Calculated properties

1. monoclinic Mo₂ZrO₈ in C2/m, #12, point defect F(O), 4i, frac. coords. 0.39 0 0.63, growth conditions minimizing the defect's E_form: r2SCAN+rVV10 with HSE06 band edges (remark: further charges may be stable) E_form at the VBM (q = +1) -2.40 eV, E_form at the VBM (q = 0) 0.61 eV